Simulation summary

With r2SCAN+rVV10, we obtain for TlMo3Te3 (P63/m) (remark: metallic, and in good metals electrons carry most of the heat) a B/G of 1.72, a speed of longitudinal sound waves of 3.09 km/s, a shear-wave speed c_s of 1.77 km/s, a mean acoustic wave velocity of 1.96 km/s, a Debye temperature of 198 K and an amorphous limit of the lattice thermal conductivity of 0.42 W m-1 K-1. With r2SCAN+rVV10, we obtain for La4SbAs3 (Pmmm) a real dielectric function ε_1(633 nm) of 7.9 and an imaginary relative permittivity (2nk) at 633 nm of 8.5. With r²SCAN, we obtain for Ni2LaP2 (I4/mmm) a modulus of rigidity of 49.9 GPa, an E of 129 GPa, a Poisson ratio (ν) of 0.29, a density ρ of 6.59 g/cm³, a K of 89.3 GPa and a universal anisotropy factor A_U of 3.2. With r2SCAN+rVV10 shifted to the HSE06 gap, we obtain for BiSr2NaS4 (Imma) a RI (long-wavelength limit) of 2.49, an ε_∞ of 6.22, an index of refraction n for 589 nm light of 2.70, a long-wavelength birefringence of 0.104, a 589 nm birefringence of 0.147 and an E_onset (direct absorption, α = 1/μm) of 2.80 eV.